DFT results

| Crystal | System | Theory | Remark | Result |
|---|---|---|---|---|
| fluorinated monoclinic ZrO2(-111), with 18.0 F per nm² | band of the Zr-F stretch of F bonded to two Zr (mixed with the antisymmetric Zr-F stretch of F bonded to three Zr; the higher in wavenumber of 2 such; 8 modes per cell), lateral cell size 1.3 nm² | r²SCAN+rVV10 | - | average interatomic distance in the bonds that stretch 2.029 angstrom; k∥ (Cartesian, interatomic, along the bond) 11.1 eV/Å² |
| pristine Rh(111) | band of the antisymmetric C-H stretch of CH3 bonded to Si (6 modes per cell) at the reacting site after the step SiMe3(NMe2) → SiMe3* + NMe2*, lateral cell size 1.0 nm² | r²SCAN+rVV10 | the product may have lower forms | average interatomic distance in the bonds that stretch 1.097 angstrom; k∥ (Cartesian, interatomic, along the bond) 29.4 eV/Å² |
| pristine Ru(0001) | band of the W-Cl stretch of Cl bonded to W (one mode per cell) at the reacting site after the step WCl5 → WCl4* + Cl*, lateral cell size 1.0 nm² | rev-vdW-DF2 | other bonds also changed, which the equation doesn't show; the product may have lower forms | average interatomic distance in the bonds that stretch 2.324 angstrom |
| OH/NH-terminated β-Si3N4(0001) (6.0 OH nm⁻², 6.0 NH nm⁻²) | band of the symmetric C-H stretch of CH3 bonded to N (6 modes per cell) at the reacting site after the step O-H* + Hf(NMe2)4 → O-Hf(NMe2)3* + HNMe2, lateral cell size 1.5 nm² | r²SCAN+rVV10 | the product may have lower forms | average interatomic distance in the bonds that stretch 1.100 angstrom; k∥ (Cartesian, interatomic, along the bond) 27.8 eV/Å² |
| bare Mo(110) | band of the Al-O stretch of O bonded to Al, C and two Mo (mixed with the rock of CH3 bonded to C; skeletal bend at Mo bonded to Al, 10 Mo and O; the lower in wavenumber of 2 such; one mode per cell) at the reacting site after the step AlMe2(OiPr) → AlMe(OiPr)* + Me*, 1.1 nm² cell | PBEsol | the product may have lower forms | average interatomic distance in the bonds that stretch 1.897 angstrom |
| α-cristobalite SiO2(101) surface with 4.9 single silanol groups per nm² | band of the O-H stretch of weakly hydrogen-bonded OH bonded to Si (one mode per cell) at the reacting site after the step O-HfCl3* + MeNH2 → O-HfCl2(NHMe)* + HCl (earlier: HfCl4 binds at O-H and loses Cl as HCl), lateral cell size 1.6 nm² | rev-vdW-DF2 | the product may have lower forms | average interatomic distance in the bonds that stretch 0.973 angstrom |
| amorphous InGaZnO4 surface model (OH coverage = 6.9 nm⁻²) | band of the O-H stretch of OH bonded to Ga (one mode per cell) at the reacting site before the step O-H* + O-ZnEt* → (O)2Zn* + C2H6 (earlier: ZnEt2 binds at O-H and loses Et as C2H6), lateral cell size 1.2 nm² | r²SCAN+rVV10 | one small patch, and a learned potential made the glass | average interatomic distance in the bonds that stretch 0.962 angstrom; k∥ (Cartesian, interatomic, along the bond) 50.2 eV/Å² |
| amorphous Si2N2O surface terminated with 1.7 NH2, 3.4 OH and 3.4 NH groups per nm² | band of the antisymmetric Si-N stretch of NH bonded to two Si (mixed with the Si-N stretch of NH2 bonded to Si; 3 modes per cell), lateral cell size 1.2 nm² | r²SCAN+rVV10 | one small patch, and a learned potential made the glass | average interatomic distance in the bonds that stretch 1.716 angstrom; k∥ (Cartesian, interatomic, along the bond) 19.7 eV/Å²; contribution of the assigned motion to the band 41 % |
| hydroxylated α-Al2O3(0001) with a bridging OH density of 15.3 nm⁻² | band of the O-H stretch of OH bonded to Mo (one mode per cell) at the reacting site after the step O-MoCl4* + H2O → O-MoCl3(OH)* + HCl (earlier: MoCl5 binds at O-H and loses Cl as HCl), lateral cell size 1.4 nm² | rev-vdW-DF2 | the product may have lower forms | average interatomic distance in the bonds that stretch 0.980 angstrom |
| hydroxylated m-HfO2(001) with 7.6 bridging OH/nm² | band of the antisymmetric Hf-O stretch of O bonded to two Hf and Mo (mixed with the Hf-O stretch of O bonded to two Hf and Mo; antisymmetric Mo-O stretch of O bonded to two Hf and Mo; the lower in wavenumber of 2 such; one mode per cell) at the reacting site after the step O-H* + O-MoO2Cl* → (O)2MoO2* + HCl (earlier: MoO2Cl2 binds at O-H and loses Cl as HCl), lateral cell size 1.1 nm² | r²SCAN+rVV10 | the product may have lower forms | average interatomic distance in the bonds that stretch 2.066 angstrom; k∥ (Cartesian, interatomic, along the bond) 7.8 eV/Å² |
| otherwise H-covered Si(110) | band of the Ge-H stretch of GeH bonded to Ge and two Si (one mode per cell) at the reacting site after the step SiH3CH3(g) → SiH2CH3* + H* (at two bonded surface atoms (bare Ge and bare Ge)), 1.3 nm² cell | PBEsol | the product may have lower forms | average interatomic distance in the bonds that stretch 1.551 angstrom |
| bare W(110) | band of the antisymmetric C-H stretch of CH3 bonded to C (the lower in wavenumber of 2 such; 2 modes per cell) at the reacting site after the step Ru(dmbd)(CO)3 → Ru(dmbd)(CO)2* + CO* (dmbd = 2,3-dimethylbutadiene), 1.1 nm² cell | rev-vdW-DF2 | the product may have lower forms | average interatomic distance in the bonds that stretch 1.104 angstrom |
| fluorinated wurtzite ZnO(10-10), with 11.9 F per nm² | band of the antisymmetric Zn-F stretch of F bonded to three Zn (mixed with the skeletal bend at Zn bonded to four F and O; skeletal bend at Zn bonded to two F and two O; 10 modes per cell), lateral cell size 1.3 nm² | PBEsol | - | average interatomic distance in the bonds that stretch 2.019 angstrom |